According to r2SCAN+rVV10, tetragonal (P4mm) BaTiO3(001) sandwiched between short-circuited Pt(001) electrodes (25 cation planes thick, ending in BaO, fcc Pt strained to fit the film, abrupt single-domain model, planes counted from the interface that the polarization points away from) (remark: not checked against measurements) has a mean QTAIM charge of the cations in cation plane 25 of 1.54 e.